Relaxed structures from a DFT study of these cases:
- a regular C-C bond with added H and OH near the interface of SiO2 on the polar faces of 4H-SiC (model 4)
- a regular C-C bond near the interface of SiO2 on the polar faces of 4H-SiC (model 4)

They can include metastable forms and reference structures, such as a clean host or a free molecule. Learned potentials proposed many of the starting structures, and made any amorphous part.

A periodic cell (C92H10O63Si118, charge +1, net moment 1 μB), relaxed in r2SCAN:
283
Lattice="11.0972 0 0 -0.4268 11.089 0 -0.2095 -0.4619 25.8273" pbc="T T T"
C 10.218 9.214 0.549
C 8.887 4.121 0.635
C 1.649 0.393 0.702
C 9.742 1.123 0.71
C 6.714 1.918 0.678
C 0.764 3.328 0.703
C 7.18 9.963 0.673
C 4.184 10.667 0.733
C 3.771 2.575 0.821
C 5.924 4.714 0.798
C 2.95 5.534 0.77
C -0.04 6.278 0.753
C 8.05 7.032 0.78
C 5.073 7.736 0.816
C 2.188 8.561 0.755
Si 6.317 0.155 1.247
Si 8.924 10.46 1.249
Si 0.354 1.609 1.336
Si 8.453 2.373 1.286
Si 2.479 3.818 1.346
Si 10.596 4.569 1.332
Si 1.682 6.79 1.296
Si 9.774 7.522 1.3
Si 0.806 9.75 1.304
Si 3.35 0.843 1.367
Si 7.631 5.305 1.361
Si 4.646 6.008 1.354
Si 6.773 8.239 1.371
Si 5.446 3.056 1.506
Si 3.846 8.976 1.506
C 6.355 0.129 3.187
C 0.371 1.599 3.227
C 8.477 2.349 3.203
C 2.497 3.813 3.249
C 10.61 4.557 3.228
C 1.669 6.792 3.213
C 9.772 7.524 3.209
C 0.803 9.727 3.21
C 8.918 10.461 3.174
C 3.361 0.848 3.259
C 5.482 3.061 3.341
C 7.63 5.294 3.252
C 4.661 6.019 3.257
C 6.781 8.256 3.255
C 3.816 8.989 3.34
Si 9.759 1.104 3.831
Si -0.044 6.289 3.84
Si 10.192 9.238 3.841
Si 7.208 9.984 3.837
Si 1.652 0.363 3.862
Si 6.786 1.832 3.876
Si 3.767 2.574 3.906
Si 0.792 3.323 3.865
Si 8.912 4.06 3.862
Si 5.931 4.798 3.903
Si 2.939 5.541 3.86
Si 8.07 7.024 3.861
Si 5.091 7.744 3.907
Si 2.085 8.498 3.88
Si 4.236 10.728 3.89
C 9.761 1.105 5.731
C 8.914 4.057 5.75
C 2.936 5.543 5.75
C -0.049 6.284 5.735
C 8.064 7.023 5.747
C 10.191 9.245 5.734
C 7.203 9.985 5.736
C 1.656 0.369 5.754
C 6.785 1.838 5.766
C 3.782 2.58 5.782
C 0.796 3.32 5.753
C 5.93 4.803 5.778
C 5.077 7.759 5.781
C 2.08 8.503 5.764
C 4.228 10.728 5.774
Si 8.066 0.606 6.386
Si 5.075 1.353 6.415
Si 2.078 2.096 6.403
Si 10.191 2.824 6.39
Si 7.215 3.565 6.395
Si 4.216 4.306 6.394
Si 1.228 5.045 6.377
Si 9.342 5.785 6.375
Si 6.357 6.531 6.394
Si 3.364 7.262 6.395
Si 0.372 8.009 6.38
Si 8.484 8.752 6.371
Si 5.503 9.491 6.405
Si 2.516 10.229 6.396
Si -0.479 10.968 6.376
C -0.046 -0.111 8.27
C 8.067 0.605 8.275
C 5.076 1.352 8.315
C 2.087 2.107 8.298
C 10.193 2.824 8.296
C 7.216 3.568 8.286
C 4.222 4.303 8.279
C 1.227 5.043 8.266
C 9.336 5.787 8.266
C 6.344 6.542 8.27
C 3.36 7.256 8.288
C 0.37 8.011 8.273
C 8.478 8.757 8.263
C 5.494 9.497 8.311
C 2.515 10.231 8.291
Si 1.664 0.386 8.909
Si 9.761 1.096 8.925
Si 6.799 1.837 8.909
Si 3.797 2.589 8.938
Si 0.799 3.334 8.931
Si 8.921 4.066 8.92
Si 5.93 4.816 8.879
Si 2.934 5.518 8.904
Si -0.052 6.276 8.883
Si 8.049 7.029 8.876
Si 5.06 7.768 8.922
Si 2.085 8.498 8.9
Si 10.183 9.258 8.882
Si 7.208 9.985 8.929
Si 4.208 10.723 8.961
C 5.939 4.831 10.74
C 8.046 7.036 10.74
C 1.67 0.398 10.785
C 9.753 1.083 10.825
C 6.821 1.827 10.781
C 3.836 2.591 10.845
C 0.796 3.331 10.833
C 8.927 4.071 10.82
C 2.934 5.488 10.785
C -0.046 6.273 10.755
C 5.051 7.767 10.817
C 2.085 8.489 10.776
C 10.186 9.262 10.754
C 7.201 9.985 10.831
C 4.197 10.721 10.887
Si 9.765 7.525 11.319
Si 0.355 1.598 11.426
Si 5.597 3.105 11.361
Si 7.633 5.321 11.396
Si 4.625 6.024 11.399
Si 1.668 6.744 11.374
Si 6.77 8.259 11.428
Si 0.806 9.749 11.354
Si 6.349 0.134 11.485
Si 3.352 0.904 11.52
Si 8.507 2.346 11.468
Si 2.515 3.759 11.503
Si 10.623 4.591 11.489
Si 3.755 8.98 11.502
Si 8.907 10.443 11.505
C 9.759 7.521 13.131
C 5.786 3.156 13.194
C 1.7 6.675 13.217
C 0.81 9.743 13.183
C 0.307 1.579 13.279
H 4.772 2.843 13.28
C 7.626 5.352 13.274
C 4.595 6.002 13.269
C 6.765 8.246 13.317
C 6.328 0.153 13.39
C 8.538 2.36 13.382
C 3.254 0.963 13.495
C 2.467 3.624 13.463
C 10.602 4.636 13.465
C 3.725 8.974 13.475
C 8.894 10.395 13.511
Si 8.126 7.051 13.821
Si 1.529 0.315 13.915
Si 5.928 4.854 13.869
Si 2.917 5.425 13.922
Si -0.009 6.477 13.937
Si 5.077 7.697 13.94
Si 1.888 8.406 13.947
Si 10.332 9.086 13.946
Si 9.742 1.069 13.997
Si 6.859 1.871 13.988
Si 0.684 3.277 14.002
Si 8.863 4.136 14.004
Si 4.16 10.754 14.034
Si 7.116 9.936 14.06
C 3.248 2.375 14.258
H 4.236 2.715 14.479
C 0.359 8.001 15.163
O 8.446 7.003 15.435
O 1.144 0.256 15.515
O 5.688 4.901 15.499
O 9.843 1.126 15.646
O 6.936 1.948 15.621
O 2.8 2.139 15.58
O 0.465 3.018 15.622
O 8.596 4.367 15.624
O 2.836 5.447 15.552
O 5.36 7.49 15.552
O 6.765 9.849 15.687
O 4.251 10.642 15.662
H 3.028 2.903 16.129
Si 0.254 1.478 16.183
H 0.354 8.058 16.245
Si 8.473 5.757 16.483
Si 5.627 6.195 16.51
Si 5.471 10.201 16.64
Si 6.75 1.858 17.226
Si 2.913 5.529 17.16
O 7.062 6.02 17.293
O 9.808 5.741 17.379
O 4.34 6.256 17.504
O 6.293 0.36 17.572
O 5.531 2.865 17.561
O 1.462 6.128 17.567
O 0.467 1.443 17.758
O 4.896 9.18 17.779
O 3.207 4.09 17.861
O 8.031 2.059 18.212
Si -0.024 6.218 18.247
Si 4.485 3.424 18.649
O -0.369 7.768 18.583
Si 0.211 0.875 19.243
O 10.471 10.383 19.173
Si 4.58 9.607 19.326
O 3.934 -0.275 19.451
O 3.759 2.278 19.471
O 0.04 5.239 19.555
Si -0.029 8.954 19.631
O 5.39 4.321 19.668
Si 8.494 1.989 19.785
O 1.575 9.008 19.756
O 10.111 1.79 19.855
O 5.953 9.987 20.026
O 1.587 0.948 20.094
Si 3.204 0.963 20.179
O 2.242 6.465 20.238
O 4.02 8.354 20.193
O 7.915 3.396 20.393
Si 2.518 8.021 20.625
O 7.931 0.776 20.718
Si 1.076 5.45 20.764
Si 6.431 3.897 20.855
O 8.265 9.295 20.945
O 10.58 8.477 21.102
Si 7.067 10.357 21.088
O 1.811 4.15 21.402
O 5.795 2.599 21.576
O 3.639 1.08 21.749
O 8.561 6.755 21.715
Si 9.15 8.261 21.8
O 6.524 5.145 21.877
O 0.388 6.167 22.043
O 2.136 8.214 22.206
Si 4.568 2.158 22.508
O 6.56 10.088 22.61
Si 7.48 6.11 22.742
Si 2.45 4.372 22.897
O 3.79 3.509 22.952
Si 1.387 7.02 23.028
O 2.617 5.953 23.298
O 6.633 7.383 23.377
O 9.183 8.555 23.41
Si 6.251 8.952 23.727
O 5.205 1.538 23.875
O 8.233 5.179 23.883
O 4.643 9.036 23.946
O 7.656 2.55 24.039
O 2.971 -0.34 24.136
O 0.992 1.434 24.102
O 10.124 3.261 24.085
O 1.48 3.931 24.088
O -0.019 10.06 24.069
O 0.335 7.466 24.18
Si 10.377 8.678 24.507
Si 8.653 3.736 24.564
Si 1.472 0.006 24.669
Si 0.474 2.85 24.681
Si 6.272 2.276 24.846
Si 3.469 9.631 24.865
O 7.043 9.472 25.051
O 5.743 3.838 25.211
O 2.455 8.334 25.198
H 9.541 0.67 25.437
H 2.776 5.082 25.507
H -0.251 5.799 25.486
H 7.804 6.57 25.516
H 3.626 2.125 25.554
H 4.804 7.281 25.551

A periodic cell (C92H10O63Si118, charge +2), relaxed in r2SCAN:
283
Lattice="11.0972 0 0 -0.4268 11.089 0 -0.2095 -0.4619 25.8273" pbc="T T T"
C 8.891 4.117 0.646
C 10.221 9.21 0.55
C 1.651 0.39 0.708
C 9.744 1.121 0.717
C 6.721 1.916 0.693
C 0.769 3.327 0.709
C 7.181 9.965 0.676
C 4.186 10.663 0.74
C 3.775 2.573 0.83
C 5.927 4.715 0.811
C 2.952 5.531 0.777
C -0.037 6.277 0.759
C 8.051 7.03 0.789
C 5.075 7.735 0.823
C 2.187 8.558 0.762
Si 8.926 10.456 1.247
Si 6.32 0.15 1.251
Si 0.358 1.605 1.339
Si 8.458 2.369 1.296
Si 10.601 4.566 1.337
Si 1.685 6.785 1.3
Si 9.775 7.517 1.303
Si 0.81 9.745 1.306
Si 3.354 0.839 1.371
Si 2.485 3.815 1.351
Si 7.633 5.303 1.369
Si 4.65 6.005 1.358
Si 6.775 8.238 1.372
Si 5.45 3.056 1.514
Si 3.846 8.969 1.51
C 6.354 0.127 3.196
C 0.37 1.597 3.233
C 8.477 2.348 3.213
C 10.609 4.556 3.236
C 1.668 6.789 3.22
C 9.771 7.522 3.216
C 0.801 9.724 3.215
C 8.917 10.459 3.178
C 3.36 0.846 3.266
C 2.496 3.812 3.256
C 7.63 5.293 3.263
C 4.66 6.017 3.265
C 6.78 8.256 3.262
C 3.814 8.986 3.348
C 5.482 3.06 3.351
Si 9.756 1.102 3.829
Si -0.047 6.29 3.84
Si 10.189 9.237 3.839
Si 7.206 9.984 3.836
Si 1.648 0.361 3.859
Si 6.785 1.832 3.876
Si 3.764 2.573 3.904
Si 0.789 3.323 3.862
Si 8.909 4.061 3.864
Si 5.929 4.799 3.904
Si 2.937 5.541 3.859
Si 8.067 7.024 3.862
Si 5.089 7.743 3.907
Si 2.081 8.497 3.877
Si 4.233 10.726 3.887
C 9.756 1.101 5.737
C -0.053 6.283 5.744
C 10.187 9.241 5.742
C 7.201 9.983 5.744
C 1.651 0.364 5.759
C 6.783 1.837 5.774
C 3.78 2.578 5.788
C 0.792 3.319 5.758
C 8.91 4.057 5.76
C 5.928 4.801 5.787
C 2.933 5.541 5.757
C 8.06 7.02 5.76
C 5.075 7.755 5.79
C 2.076 8.5 5.77
C 4.225 10.724 5.78
Si 8.059 0.607 6.385
Si 5.074 1.351 6.404
Si 2.072 2.093 6.389
Si 10.184 2.822 6.381
Si 7.209 3.564 6.395
Si 4.213 4.308 6.386
Si 1.223 5.046 6.369
Si 9.339 5.784 6.375
Si 6.352 6.527 6.397
Si 3.36 7.263 6.389
Si 0.367 8.008 6.377
Si 8.479 8.751 6.369
Si 5.501 9.488 6.397
Si 2.511 10.226 6.386
Si 10.61 10.965 6.368
C -0.059 -0.117 8.271
C 8.055 0.607 8.289
C 5.075 1.347 8.314
C 2.079 2.102 8.293
C 10.182 2.819 8.296
C 7.21 3.567 8.301
C 4.219 4.304 8.282
C 1.223 5.043 8.271
C 9.333 5.784 8.28
C 6.34 6.532 8.29
C 3.356 7.257 8.296
C 0.365 8.009 8.285
C 8.473 8.753 8.274
C 5.493 9.489 8.315
C 2.509 10.224 8.294
Si 1.65 0.376 8.878
Si 9.75 1.092 8.913
Si 6.79 1.84 8.916
Si 3.798 2.584 8.896
Si 0.787 3.328 8.899
Si 8.917 4.062 8.915
Si 5.925 4.805 8.89
Si 2.931 5.52 8.884
Si -0.054 6.272 8.88
Si 8.046 7.024 8.877
Si 5.059 7.763 8.915
Si 2.08 8.493 8.895
Si 10.177 9.253 8.878
Si 7.205 9.982 8.922
Si 4.209 10.713 8.933
C 1.648 0.387 10.764
C 9.739 1.084 10.829
C 6.8 1.842 10.814
C 3.819 2.583 10.809
C 0.778 3.327 10.815
C 8.921 4.069 10.834
C 5.926 4.81 10.779
C 2.931 5.494 10.789
C -0.046 6.272 10.775
C 8.041 7.031 10.755
C 5.047 7.764 10.832
C 2.078 8.485 10.799
C 10.179 9.259 10.77
C 7.194 9.986 10.838
C 4.197 10.715 10.876
Si 9.761 7.52 11.322
Si 0.797 9.744 11.348
Si 3.336 0.888 11.405
Si 0.341 1.591 11.392
Si 5.547 3.087 11.412
Si 2.501 3.752 11.39
Si 7.629 5.314 11.397
Si 4.63 6.021 11.392
Si 1.665 6.74 11.38
Si 6.771 8.258 11.424
Si 6.349 0.137 11.472
Si 8.498 2.345 11.471
Si 10.616 4.586 11.472
Si 3.755 8.981 11.489
Si 8.899 10.443 11.497
C 9.767 7.521 13.144
C 0.821 9.76 13.202
C 0.306 1.579 13.263
C 5.713 3.141 13.296
C 2.513 3.583 13.344
C 7.632 5.346 13.286
C 4.604 6.006 13.291
C 1.71 6.663 13.268
C 6.768 8.252 13.324
C 6.327 0.165 13.384
C 3.276 1.012 13.363
C 8.536 2.361 13.408
C 10.622 4.63 13.492
C 3.725 8.995 13.499
C 8.89 10.402 13.542
H 4.744 2.871 13.672
Si 2.943 5.415 13.841
Si 8.123 7.055 13.825
Si 1.53 0.343 13.879
C 3.156 2.362 13.926
Si 5.945 4.858 13.898
Si 5.085 7.72 13.942
Si 9.755 1.077 14.003
Si 6.861 1.876 14.018
Si 0.681 3.259 13.976
Si 8.861 4.135 14.019
Si -0.017 6.484 13.964
Si 1.896 8.425 13.976
Si 10.318 9.096 13.953
Si 4.186 10.771 13.999
Si 7.102 9.947 14.063
O 3.416 2.501 15.24
C 0.356 8.024 15.181
O 8.435 7.007 15.443
O 1.443 0.44 15.523
O 5.688 4.93 15.525
O 4.637 -0.252 15.647
O 10.001 1.147 15.645
O 0.739 3.013 15.614
O 8.594 4.37 15.64
O 2.871 5.069 15.615
O 5.359 7.513 15.553
H 3.726 1.67 15.661
O 6.956 1.943 15.653
H 3.052 4.089 15.66
O 6.686 9.885 15.68
Si 0.388 1.513 16.21
H 0.34 8.087 16.262
Si 8.467 5.766 16.495
Si 5.641 6.232 16.515
Si 5.416 10.28 16.641
Si 6.739 1.897 17.257
Si 2.908 5.535 17.315
O 7.058 6.047 17.314
O 9.809 5.743 17.376
O 5.488 2.891 17.549
O 1.444 6.157 17.479
O 4.304 6.319 17.457
O 6.255 0.405 17.601
O 4.811 9.235 17.73
O 0.555 1.456 17.781
O 3.2 4.148 18.048
O 8.014 2.101 18.236
Si -0.032 6.227 18.248
O -0.371 7.769 18.585
Si 4.511 3.417 18.728
O 10.503 10.383 19.15
Si 0.239 0.872 19.263
Si 4.578 9.602 19.319
O 3.934 -0.29 19.499
O 3.791 2.239 19.493
O 0.095 5.213 19.513
Si -0.017 8.954 19.64
O 5.449 4.305 19.701
O 1.589 8.984 19.73
O 10.119 1.78 19.831
Si 8.502 1.983 19.808
O 5.985 9.946 19.964
O 1.598 0.943 20.133
O 4.036 8.322 20.15
Si 3.214 0.948 20.235
O 2.269 6.446 20.175
O 7.954 3.383 20.445
Si 2.536 8 20.603
O 7.927 0.751 20.695
Si 1.114 5.432 20.747
Si 6.471 3.882 20.915
O 8.282 9.286 20.93
O -0.505 8.488 21.107
Si 7.068 10.327 21.069
O 1.847 4.14 21.391
O 5.809 2.579 21.597
O 8.576 6.754 21.726
O 3.65 1.075 21.791
Si 9.159 8.262 21.809
O 6.546 5.138 21.913
O 0.414 6.17 21.998
O 2.156 8.193 22.174
Si 4.586 2.153 22.547
O 6.539 10.061 22.578
Si 7.503 6.115 22.772
Si 2.463 4.364 22.903
O 3.809 3.511 22.96
Si 1.396 7.016 23.017
O 2.623 5.949 23.284
O 6.644 7.383 23.387
O 9.186 8.569 23.411
Si 6.246 8.95 23.733
O 5.22 1.529 23.902
O 8.261 5.184 23.901
O 4.639 9.03 23.944
O 7.66 2.557 24.044
O 2.977 -0.343 24.14
O 1.003 1.432 24.105
O 10.13 3.253 24.09
O 1.478 3.927 24.077
O 0.331 7.46 24.15
O -0.007 10.056 24.068
Si 10.383 8.68 24.512
Si 8.664 3.733 24.581
Si 1.48 0.004 24.678
Si 0.48 2.844 24.689
Si 6.287 2.277 24.87
Si 3.47 9.625 24.875
O 7.037 9.486 25.046
O 5.75 3.836 25.221
O 2.453 8.329 25.198
H 9.54 0.673 25.443
H 2.779 5.079 25.514
H -0.25 5.797 25.491
H 7.804 6.567 25.526
H 3.631 2.123 25.564
H 4.803 7.277 25.557

A periodic cell (C92H10O63Si118, charge +2), relaxed in r2SCAN:
283
Lattice="11.0972 0 0 -0.4268 11.089 0 -0.2095 -0.4619 25.8273" pbc="T T T"
C 8.885 4.118 0.644
C 10.213 9.212 0.552
C 1.644 0.391 0.705
C 9.737 1.121 0.714
C 6.714 1.917 0.688
C 0.762 3.327 0.705
C 7.175 9.964 0.68
C 4.179 10.665 0.738
C 3.768 2.573 0.825
C 5.92 4.715 0.806
C 2.945 5.533 0.773
C -0.045 6.277 0.758
C 8.044 7.031 0.787
C 5.069 7.735 0.821
C 2.18 8.559 0.759
Si 6.314 0.152 1.247
Si 8.919 10.457 1.247
Si 0.351 1.606 1.333
Si 8.451 2.37 1.29
Si 2.477 3.816 1.345
Si 10.593 4.566 1.332
Si 1.678 6.787 1.294
Si 9.768 7.519 1.3
Si 0.803 9.746 1.301
Si 3.347 0.84 1.365
Si 7.627 5.303 1.363
Si 4.643 6.006 1.352
Si 6.769 8.238 1.372
Si 5.444 3.056 1.508
Si 3.84 8.97 1.505
C 6.347 0.129 3.193
C 0.362 1.598 3.229
C 8.47 2.349 3.209
C 10.602 4.557 3.233
C 1.661 6.79 3.216
C 9.763 7.523 3.214
C 0.794 9.725 3.212
C 8.91 10.461 3.178
C 3.353 0.847 3.262
C 5.475 3.061 3.346
C 2.489 3.813 3.252
C 7.623 5.294 3.259
C 4.654 6.018 3.261
C 6.773 8.256 3.262
C 3.807 8.986 3.344
Si 9.748 1.104 3.825
Si -0.055 6.291 3.834
Si 10.182 9.238 3.835
Si 7.199 9.986 3.833
Si 1.64 0.362 3.852
Si 6.778 1.833 3.871
Si 3.758 2.574 3.897
Si 0.782 3.324 3.855
Si 8.902 4.062 3.86
Si 5.924 4.799 3.898
Si 2.93 5.542 3.851
Si 8.06 7.025 3.86
Si 5.083 7.743 3.902
Si 2.074 8.498 3.87
Si 4.227 10.727 3.881
C 9.748 1.104 5.736
C -0.061 6.284 5.739
C 10.179 9.242 5.739
C 7.195 9.985 5.743
C 1.643 0.366 5.753
C 6.777 1.839 5.77
C 3.773 2.579 5.783
C 0.784 3.321 5.753
C 8.903 4.058 5.758
C 5.923 4.802 5.782
C 2.927 5.543 5.751
C 8.052 7.021 5.758
C 5.07 7.755 5.786
C 2.068 8.502 5.764
C 4.219 10.725 5.774
Si 8.051 0.609 6.385
Si 5.068 1.353 6.396
Si 2.064 2.095 6.379
Si 10.176 2.824 6.376
Si 7.203 3.565 6.393
Si 4.209 4.31 6.376
Si 1.216 5.048 6.36
Si 9.331 5.785 6.371
Si 6.346 6.527 6.394
Si 3.354 7.266 6.379
Si 0.359 8.009 6.371
Si 8.471 8.752 6.367
Si 5.495 9.489 6.391
Si 2.504 10.228 6.376
Si 10.601 10.967 6.362
C -0.069 -0.116 8.268
C 8.046 0.611 8.293
C 5.071 1.349 8.307
C 2.071 2.104 8.285
C 10.175 2.822 8.296
C 7.203 3.567 8.302
C 4.214 4.308 8.272
C 1.216 5.045 8.263
C 9.324 5.785 8.276
C 6.332 6.53 8.289
C 3.351 7.263 8.284
C 0.356 8.01 8.278
C 8.464 8.754 8.272
C 5.488 9.489 8.309
C 2.502 10.229 8.285
Si 1.64 0.377 8.863
Si 9.742 1.095 8.914
Si 6.781 1.844 8.922
Si 3.793 2.588 8.873
Si 0.779 3.332 8.886
Si 8.91 4.065 8.916
Si 5.919 4.802 8.894
Si 2.927 5.527 8.864
Si -0.064 6.273 8.874
Si 8.038 7.024 8.876
Si 5.054 7.763 8.911
Si 2.072 8.496 8.883
Si 10.168 9.252 8.875
Si 7.198 9.984 8.922
Si 4.205 10.714 8.917
C 1.635 0.387 10.757
C 9.731 1.088 10.832
C 6.783 1.847 10.829
C 3.804 2.585 10.787
C 0.772 3.333 10.816
C 8.916 4.07 10.837
C 5.916 4.802 10.787
C 2.93 5.51 10.767
C -0.057 6.272 10.765
C 8.032 7.03 10.754
C 5.043 7.767 10.822
C 2.071 8.49 10.778
C 10.169 9.259 10.765
C 7.188 9.989 10.84
C 4.197 10.713 10.866
Si 3.332 0.877 11.333
Si 2.497 3.782 11.317
Si 9.753 7.519 11.321
Si 0.789 9.739 11.339
Si 0.331 1.595 11.395
Si 5.521 3.084 11.44
Si 7.621 5.312 11.403
Si 4.628 6.026 11.393
Si 1.654 6.748 11.364
Si 6.765 8.259 11.426
Si 6.346 0.137 11.48
Si 8.486 2.349 11.479
Si 10.609 4.591 11.479
Si 3.746 8.974 11.479
Si 8.894 10.444 11.5
C 9.764 7.516 13.142
C 1.703 6.671 13.223
C 0.818 9.761 13.187
C 0.292 1.583 13.267
C 5.661 3.129 13.342
C 2.513 3.577 13.34
C 7.627 5.342 13.288
C 4.602 6.008 13.277
C 6.766 8.252 13.325
C 6.323 0.161 13.395
C 3.257 1.028 13.362
C 8.52 2.365 13.411
C 10.629 4.623 13.508
C 3.716 8.99 13.464
C 8.89 10.404 13.544
C 3.075 2.36 13.566
Si 8.12 7.052 13.83
Si 1.489 0.331 13.895
H 4.736 2.885 13.864
Si 5.932 4.86 13.907
Si 2.947 5.482 13.924
Si 5.082 7.717 13.941
Si 9.736 1.083 14.008
Si 6.845 1.879 14.034
Si 0.674 3.244 14.008
Si 8.854 4.136 14.033
Si -0.005 6.486 13.959
Si 1.892 8.417 13.955
Si 10.319 9.089 13.956
Si 4.205 10.734 14.022
Si 7.11 9.939 14.08
C 0.368 8.019 15.17
O 8.442 7.008 15.442
O 1.371 0.367 15.524
O 5.691 4.937 15.529
O 2.814 5.336 15.532
O 9.975 1.185 15.647
O 0.802 2.969 15.631
O 5.354 7.521 15.55
O 4.219 10.655 15.64
O 6.952 1.944 15.665
O 8.594 4.377 15.651
O 6.738 9.883 15.702
O 3.581 2.331 15.774
Si 0.374 1.479 16.223
H 4.408 2.664 16.166
H 2.894 2.846 16.216
H 0.369 8.072 16.252
Si 8.464 5.776 16.509
Si 5.621 6.238 16.528
Si 5.434 10.225 16.654
Si 2.897 5.516 17.16
Si 6.759 1.87 17.275
O 7.052 6.063 17.312
O 9.801 5.753 17.393
O 1.44 6.117 17.515
O 4.299 6.296 17.466
O 6.216 0.396 17.582
O 5.563 2.929 17.589
O 0.537 1.44 17.79
O 4.874 9.19 17.775
O 3.216 4.129 17.936
O 8.044 2.029 18.242
Si -0.021 6.225 18.258
O -0.347 7.779 18.575
Si 4.498 3.454 18.712
O 10.494 10.387 19.176
Si 0.238 0.873 19.282
Si 4.586 9.607 19.341
O 3.938 -0.279 19.46
O 3.788 2.261 19.469
O 0.062 5.236 19.549
Si -0.013 8.954 19.645
O 5.408 4.341 19.714
Si 8.512 1.981 19.824
O 1.59 9.011 19.765
O 10.132 1.796 19.856
O 5.976 9.998 20
O 1.608 0.953 20.128
Si 3.226 0.959 20.205
O 2.25 6.471 20.215
O 4.036 8.351 20.201
O 7.93 3.392 20.407
Si 2.531 8.018 20.635
O 7.957 0.764 20.742
Si 1.098 5.45 20.766
Si 6.453 3.894 20.899
O 8.271 9.282 20.939
O -0.513 8.47 21.103
Si 7.076 10.342 21.095
O 1.838 4.152 21.394
O 5.81 2.585 21.585
O 8.566 6.748 21.724
O 3.665 1.072 21.764
Si 9.154 8.254 21.808
O 6.54 5.135 21.916
O 0.404 6.167 22.037
O 2.146 8.206 22.209
Si 4.586 2.153 22.53
O 6.551 10.071 22.603
Si 7.495 6.113 22.771
Si 2.462 4.367 22.902
O 3.803 3.505 22.953
Si 1.395 7.016 23.04
O 2.626 5.949 23.3
O 6.638 7.381 23.39
O 9.184 8.557 23.411
Si 6.246 8.948 23.739
O 5.218 1.53 23.89
O 8.253 5.186 23.904
O 4.639 9.032 23.946
O 7.657 2.556 24.042
O 2.971 -0.34 24.138
O 0.991 1.43 24.102
O 10.125 3.258 24.088
O 1.481 3.923 24.079
O -0.015 10.053 24.068
O 0.33 7.459 24.178
Si 10.377 8.676 24.514
Si 8.659 3.734 24.577
Si 1.472 0.003 24.672
Si 0.476 2.845 24.683
Si 6.28 2.277 24.861
Si 3.465 9.628 24.87
O 7.039 9.477 25.054
O 5.742 3.835 25.216
O 2.452 8.33 25.198
H 9.532 0.67 25.441
H 2.772 5.081 25.51
H -0.26 5.798 25.49
H 7.796 6.57 25.524
H 3.625 2.124 25.558
H 4.799 7.28 25.555
